DFT results

| crystal | space group | theory | remark | mean atomic volume [Å3/atom] |
|---|---|---|---|---|
| VSn3S5Se3 | Pm | BEEF-vdW | doubtful: it relaxed to a cell whose proportions differ from the given one's by over 8% | 25.9 |